Task: estimate the PET-OMAD-S (machine-learned potential) result for rhombohedral MgZnTe2 (space group R-3m).
Answer: cell volume per atom 24.3 Å³/atom